DFT results

Calculations on hexagonal Mg3Pt (No. 185) (r2SCAN structure) with LAK yield a v_F (Fermi-surface average) of 6.73 ×10⁵ m/s.